Calculated properties

crystal & system & method & remark & result \\
\hline
amorphous ternary oxide containing gallium and zinc in a mole ratio of 5 to 1 & O atom (neighbours Ga at 1.82 Å (which has 4 O), Ga at 1.94 Å (5 O), Zn at 2.26 Å (6 O)), defect-free, quenched sample 5, 1 eV broadening, energy scale calibrated to ZnO's measured peak & r²SCAN with a full core hole & such values missed their lab check; a learned potential made the glass & rising-edge energy at 0.25 Mb in the O K-edge absorption spectrum 531.58 eV; spectral centroid E_c of the oxygen K-edge absorption in the range 528 to 548 eV 538.83 eV; E_peak (O K-edge XAS, peak 1 of 3) 532.9 eV; E_peak (O K-edge XAS, 2nd of 3 peaks) 538.8 eV; E_peak (O K-edge absorption, peak 3 of 3) 540.7 eV \\
amorphous ternary oxide containing gallium and zinc in a mole ratio of 1 to 2 & O atom (neighbours Ga at 1.88 Å (which has 4 O), Ga at 1.88 Å (4 O), Zn at 1.95 Å (4 O)), defect-free, quenched sample 5, 1 eV broadening, energy scale calibrated to ZnO's measured peak & r²SCAN with half a core hole & such values missed their lab check; a learned potential made the glass & rising-edge energy at 0.25 Mb in the O K-edge absorption spectrum 532.60 eV; spectral centroid E_c of the oxygen K-edge absorption in the range 528 to 548 eV 539.17 eV; E_peak (O K-edge XAS, peak 1 of 3) 535.3 eV; E_peak (O K-edge XAS, 2nd of 3 peaks) 538.7 eV; E_peak (O K-edge absorption, peak 3 of 3) 542.1 eV \\
amorphous ternary oxide containing indium and gallium in a mole ratio of 1 to 2 & O atom (neighbours Ga at 1.91 Å (which has 5 O), In at 2.14 Å (5 O), In at 2.16 Å (5 O)), defect-free, quenched sample 5, 1 eV broadening, energy scale calibrated to ZnO's measured peak & r²SCAN with half a core hole & such values missed their lab check; a learned potential made the glass & rising-edge energy at 0.25 Mb in the O K-edge absorption spectrum 531.51 eV; spectral centroid E_c of the oxygen K-edge absorption in the range 528 to 548 eV 538.39 eV; E_peak (O K-edge XAS, peak 1 of 3) 534.1 eV; E_peak (O K-edge XAS, 2nd of 3 peaks) 536.1 eV; E_peak (O K-edge absorption, peak 3 of 3) 539.4 eV \\
amorphous InGaZnO4 generated with a cooling rate of 270 K/ps & O atom (neighbours Ga at 1.86 Å (which has 4 O), Zn at 2.05 Å (4 O), In at 2.18 Å (6 O), In at 2.36 Å (6 O); 2.58 Å from the defect) at an O vacancy (charge 0; the missing O was bonded to 1 In, 2 Ga and 1 Zn; nearest metals In at 1.2 Å, Ga at 1.7 Å, Ga at 2.3 Å, Zn at 2.6 Å and In at 3.6 Å), 1 eV broadening, energy scale calibrated to ZnO's measured peak & r²SCAN with half a core hole & such values missed their lab check; a learned potential made the glass & rising-edge energy at 0.25 Mb in the O K-edge absorption spectrum 532.02 eV; spectral centroid E_c of the oxygen K-edge absorption in the range 528 to 548 eV 538.51 eV; E_peak (O K-edge XAS, peak 1 of 3) 534.2 eV; E_peak (O K-edge XAS, 2nd of 3 peaks) 537.1 eV; E_peak (O K-edge absorption, peak 3 of 3) 539.7 eV \\
amorphous Ga2O3 & O atom (neighbours Ga at 1.83 Å (which has 4 O), Ga at 1.94 Å (5 O), Ga at 2.09 Å (5 O); 1.63 Å from the defect) at an O vacancy (charge +2; the missing O was bonded to 3 Ga; nearest metals Ga at 1.9 Å, Ga at 1.9 Å, Ga at 2.0 Å, Ga at 3.1 Å and Ga at 3.2 Å), 1 eV broadening, energy scale calibrated to ZnO's measured peak & r²SCAN with half a core hole & such values missed their lab check; a learned potential made the glass & rising-edge energy at 0.25 Mb in the O K-edge absorption spectrum 533.01 eV; spectral centroid E_c of the oxygen K-edge absorption in the range 528 to 548 eV 539.00 eV; E_peak (O K-edge XAS, peak 1 of 2) 534.9 eV; E_peak (O K-edge XAS, 2nd of 2 peaks) 543.8 eV \\
amorphous In-Zn oxide (In:Zn = 5:1) & O atom (neighbours Zn at 1.88 Å (which has 4 O), In at 2.02 Å (5 O), In at 2.08 Å (6 O); 3.49 Å from the defect) at an O vacancy (charge +2; the missing O was bonded to 4 In; nearest metals In at 2.3 Å, In at 2.7 Å, In at 2.7 Å, In at 2.9 Å and In at 3.5 Å), 1 eV broadening, energy scale calibrated to ZnO's measured peak & r²SCAN with a full core hole & such values missed their lab check; a learned potential made the glass; includes a lasting rearrangement of the glass & rising-edge energy at 0.25 Mb in the O K-edge absorption spectrum 531.35 eV; spectral centroid E_c of the oxygen K-edge absorption in the range 528 to 548 eV 538.72 eV; E_peak (O K-edge XAS, peak 1 of 5) 533.4 eV; E_peak (O K-edge XAS, 2nd of 5 peaks) 536.3 eV; E_peak (O K-edge absorption, peak 3 of 5) 537.8 eV; photon energy of the 4th of 5 absorption maxima at the oxygen K edge 542.6 eV \\
amorphous ternary oxide containing indium and gallium in a mole ratio of 3 to 1 & O atom (neighbours Ga at 1.90 Å (which has 6 O), In at 2.15 Å (5 O), In at 2.29 Å (6 O)), defect-free, quenched sample 6, 1 eV broadening, energy scale calibrated to ZnO's measured peak & LAK with a full core hole on r²SCAN geometries & such values missed their lab check; a learned potential made the glass & rising-edge energy at 0.25 Mb in the O K-edge absorption spectrum 530.81 eV; spectral centroid E_c of the oxygen K-edge absorption in the range 528 to 548 eV 538.40 eV; E_peak (O K-edge XAS, peak 1 of 4) 532.3 eV; E_peak (O K-edge XAS, 2nd of 4 peaks) 534.2 eV; E_peak (O K-edge absorption, peak 3 of 4) 539.3 eV; photon energy of the 4th of 4 absorption maxima at the oxygen K edge 542.5 eV \\
amorphous mixed oxide of indium, gallium and zinc in the atomic proportions 1:1:2 & O atom (neighbours Zn at 1.92 Å (which has 4 O), Zn at 1.97 Å (4 O), Zn at 2.01 Å (4 O), In at 2.29 Å (6 O)), defect-free, quenched sample 6, 1 eV broadening, energy scale calibrated to ZnO's measured peak & r²SCAN with a full core hole & such values missed their lab check; a learned potential made the glass & rising-edge energy at 0.25 Mb in the O K-edge absorption spectrum 531.93 eV; spectral centroid E_c of the oxygen K-edge absorption in the range 528 to 548 eV 538.72 eV; E_peak (O K-edge XAS, peak 1 of 3) 534.3 eV; E_peak (O K-edge XAS, 2nd of 3 peaks) 537.3 eV; E_peak (O K-edge absorption, peak 3 of 3) 543.6 eV \\
amorphous Ga-Zn oxide (Ga:Zn = 1:1) & O atom (neighbours Ga at 1.83 Å (which has 4 O), Zn at 1.97 Å (4 O), Zn at 2.03 Å (5 O)), defect-free, quenched sample 8, rearranged to a lower form, 1 eV broadening, energy scale calibrated to ZnO's measured peak & LAK with a full core hole on r²SCAN geometries & such values missed their lab check; a learned potential made the glass & rising-edge energy at 0.25 Mb in the O K-edge absorption spectrum 531.62 eV; spectral centroid E_c of the oxygen K-edge absorption in the range 528 to 548 eV 538.41 eV; E_peak (O K-edge XAS, peak 1 of 4) 533.6 eV; E_peak (O K-edge XAS, 2nd of 4 peaks) 535.9 eV; E_peak (O K-edge absorption, peak 3 of 4) 538.5 eV; photon energy of the 4th of 4 absorption maxima at the oxygen K edge 541.0 eV \\
amorphous ternary oxide containing indium and zinc in a mole ratio of 2 to 1 & O atom (neighbours In at 2.07 Å (which has 4 O), In at 2.15 Å (6 O), In at 2.24 Å (6 O), In at 2.30 Å (6 O)), defect-free, quenched sample 3, 1 eV broadening, energy scale calibrated to ZnO's measured peak & r²SCAN with half a core hole & such values missed their lab check; a learned potential made the glass & rising-edge energy at 0.25 Mb in the O K-edge absorption spectrum 531.17 eV; spectral centroid E_c of the oxygen K-edge absorption in the range 528 to 548 eV 538.34 eV; E_peak (O K-edge XAS, peak 1 of 3) 534.0 eV; E_peak (O K-edge XAS, 2nd of 3 peaks) 538.5 eV; E_peak (O K-edge absorption, peak 3 of 3) 540.5 eV \\
amorphous mixed oxide of indium, gallium and zinc in the atomic proportions 3:1:2 & O atom (neighbours Zn at 2.02 Å (which has 4 O), Zn at 2.02 Å (4 O), In at 2.08 Å (5 O), In at 2.10 Å (5 O); 2.67 Å from the defect) at an O vacancy (charge +2; the missing O was bonded to 4 In; nearest metals In at 2.0 Å, In at 2.3 Å, In at 2.4 Å, In at 2.4 Å and Ga at 3.3 Å), 1 eV broadening, energy scale calibrated to ZnO's measured peak & r²SCAN with half a core hole & such values missed their lab check; a learned potential made the glass; includes a lasting rearrangement of the glass & rising-edge energy at 0.25 Mb in the O K-edge absorption spectrum 530.57 eV; spectral centroid E_c of the oxygen K-edge absorption in the range 528 to 548 eV 538.57 eV; E_peak (O K-edge XAS, peak 1 of 5) 533.7 eV; E_peak (O K-edge XAS, 2nd of 5 peaks) 535.9 eV; E_peak (O K-edge absorption, peak 3 of 5) 538.5 eV; photon energy of the 4th of 5 absorption maxima at the oxygen K edge 541.7 eV \\
amorphous In-Ga-Zn oxide (In:Ga:Zn = 1:4:1) & O atom (neighbours Ga at 1.91 Å (which has 6 O), Zn at 1.99 Å (5 O), In at 2.10 Å (6 O)), defect-free, quenched sample 4, 1 eV broadening, energy scale calibrated to ZnO's measured peak & r²SCAN with a full core hole & such values missed their lab check; a learned potential made the glass & rising-edge energy at 0.25 Mb in the O K-edge absorption spectrum 531.71 eV; spectral centroid E_c of the oxygen K-edge absorption in the range 528 to 548 eV 538.59 eV; E_peak (O K-edge XAS, peak 1 of 3) 534.1 eV; E_peak (O K-edge XAS, 2nd of 3 peaks) 537.7 eV; E_peak (O K-edge absorption, peak 3 of 3) 540.3 eV \\
amorphous In-Ga-Zn oxide (In:Ga:Zn = 5:1:3) & O atom (neighbours Zn at 1.97 Å (which has 5 O), In at 2.12 Å (5 O), In at 2.14 Å (5 O), Zn at 2.27 Å (5 O)), defect-free, quenched sample 6, 1 eV broadening, energy scale calibrated to ZnO's measured peak & r²SCAN with half a core hole & such values missed their lab check; a learned potential made the glass & rising-edge energy at 0.25 Mb in the O K-edge absorption spectrum 531.06 eV; spectral centroid E_c of the oxygen K-edge absorption in the range 528 to 548 eV 538.60 eV; E_peak (O K-edge XAS, peak 1 of 3) 533.1 eV; E_peak (O K-edge XAS, 2nd of 3 peaks) 535.7 eV; E_peak (O K-edge absorption, peak 3 of 3) 539.6 eV \\
amorphous In-Zn oxide (In:Zn = 1:1) & O atom (neighbours Zn at 2.03 Å (which has 4 O), In at 2.18 Å (4 O), In at 2.42 Å (5 O), In at 2.42 Å (6 O); 2.07 Å from the defect) at an O vacancy (charge +2; the missing O was bonded to 1 In and 2 Zn; nearest metals Zn at 2.0 Å, Zn at 2.1 Å, In at 2.2 Å, Zn at 3.4 Å and Zn at 3.6 Å), 1 eV broadening, energy scale calibrated to ZnO's measured peak & LAK with a full core hole on r²SCAN geometries & such values missed their lab check; a learned potential made the glass & rising-edge energy at 0.25 Mb in the O K-edge absorption spectrum 530.06 eV; spectral centroid E_c of the oxygen K-edge absorption in the range 528 to 548 eV 537.67 eV; E_peak (O K-edge XAS, peak 1 of 2) 532.8 eV; E_peak (O K-edge XAS, 2nd of 2 peaks) 538.4 eV \\
amorphous ternary oxide containing gallium and zinc in a mole ratio of 1 to 5 & O atom (neighbours Zn at 1.93 Å (which has 4 O), Zn at 1.94 Å (4 O), Zn at 1.96 Å (4 O), Zn at 2.06 Å (5 O); 3.55 Å from the defect) at an O vacancy (charge 0; the missing O was bonded to 4 Zn; nearest metals Zn at 1.5 Å, Zn at 1.6 Å, Zn at 2.3 Å, Zn at 2.4 Å and Zn at 3.6 Å), 1 eV broadening, energy scale calibrated to ZnO's measured peak & r²SCAN with half a core hole & such values missed their lab check; a learned potential made the glass & rising-edge energy at 0.25 Mb in the O K-edge absorption spectrum 531.64 eV; spectral centroid E_c of the oxygen K-edge absorption in the range 528 to 548 eV 539.11 eV; E_peak (O K-edge XAS, peak 1 of 2) 538.6 eV; E_peak (O K-edge XAS, 2nd of 2 peaks) 544.2 eV \\
amorphous mixed oxide of indium, gallium and zinc in the atomic proportions 10:1:1 & O atom (neighbours In at 2.05 Å (which has 5 O), In at 2.11 Å (5 O), In at 2.12 Å (6 O)), defect-free, quenched sample 7, 1 eV broadening, energy scale calibrated to ZnO's measured peak & LAK with a full core hole on r²SCAN geometries & such values missed their lab check; a learned potential made the glass & rising-edge energy at 0.25 Mb in the O K-edge absorption spectrum 530.67 eV; spectral centroid E_c of the oxygen K-edge absorption in the range 528 to 548 eV 538.22 eV; E_peak (O K-edge XAS, peak 1 of 4) 533.8 eV; E_peak (O K-edge XAS, 2nd of 4 peaks) 537.2 eV; E_peak (O K-edge absorption, peak 3 of 4) 539.3 eV; photon energy of the 4th of 4 absorption maxima at the oxygen K edge 543.4 eV \\